Simulation summary

Q: What does PBE+D3(BJ) give for WMoS2Se2 (space group P-6m2)?
A: The electron effective mass is 0.50 m_0.